Compound, Space group, System, Method, Cell volume per atom [Å3/atom]
GaAlB2P4, Pm, -2.4% biaxial strain in the (100) plane, PBEsol, 15.2
FePtNi2, #123, -, r²SCAN, 12.3